Calculated properties

According to DFT (PBEsol), an α-In2Se3-type monolayer of GaInSe2Te with Se-Ga-Te-In-Se stacking from the bottom (relaxed from a polar start, fourfold metal below and sixfold above) (remark: not checked against measurements; rough, as the gap is nearly or fully closed) has an out-of-plane distance Δz between the two surface atomic planes of 6.83 Å, a middle-anion height above the mean metal plane of 0.324 Å, an OOP 2D polarization (positive when pointing up) of -8.65 pC/m and an electrostatic potential offset of the upper vacuum from the lower vacuum of -0.976 V. According to r²SCAN+rVV10, monolayer α-In2Se3-type AlGaTe3 whose planes run Te, Al, Te, Ga, Te from the bottom (relaxed from a polar start, fourfold metal below and sixfold above) (remark: not checked against measurements; the polar form is unstable; another form is lower than the polar one) has an out-of-plane distance Δz between the two surface atomic planes of 6.90 Å, a middle-anion height above the mean metal plane of 0.396 Å, an OOP 2D polarization (positive when pointing up) of -8.69 pC/m and an electrostatic potential offset of the upper vacuum from the lower vacuum of -0.981 V.